Computed values

At the r2SCAN on r2SCAN+rVV10 geometries level, a surface S atom (bonded to 2 H; donating 2 H bonds to S; 1.9 Å above the adsorbate-free surface's top heavy atom) beside reacted EtSH (bonded to the surface, from which H2S came loose) on cubic (zinc-blende) ZnS(110) with a 1:1 H2S:top-layer Zn ratio, one third of the H2S split to SH + H (0.82 nm⁻² coverage) (remark: the surface is metastable, as it has a lower form; other products may be lower) shows a ground-state Bader charge of S of -0.08 e and a Bader atomic charge q(S) in the core-hole final state, hole charge counted of -0.07 e.

According to DFT-r2SCAN, the bound S–vacancy pair, with the vacancy on the Si site, in tantalum disilicide in P6_222 (S adjacent to 5 Ta and 7 Si) has a partial charge on sulfur from Bader analysis of -1.06 e and a Bader atomic volume of sulfur of 16.2 Å³.

At the r2SCAN on r2SCAN+rVV10 geometries level, an S atom (in a molecule with no bond to the surface; bonded to H and C) of intact adsorbed PhSH on 1 ML H(fcc)/Ru(0001) (0.99 nm⁻² coverage) (remark: a charge-transfer final state, so the main line may lie higher) shows a Bader atomic charge q(S) in the core-hole final state, hole charge counted of -0.05 e and an adsorbate Bader electron gain in the core-hole state (overstates charge transfer) of 0.43.

At the DFT-r2SCAN level, S on O's site next to Sn on Hf's site in monoclinic HfO2 in P21/c (charge 0, on the O site with 3 Hf at 2.04 to 2.14 Å, atom: S with 1 Sn at 2.31 Å, 4 Hf at 2.43 to 3.12 Å and 6 O at 2.69 to 2.89 Å, part of the defect) shows a ground-state Bader charge of S of -1.00 e.